Pd3PtAu12 [P4/mmm]
functional: DFT-r2SCAN
states at the Fermi level per eV per atom of its element (Pd 4d): 0.23
states at the Fermi level per eV per atom of its element (Pt 5d): 0.34
states at the Fermi level per eV per atom of its element (Au 5d): 0.15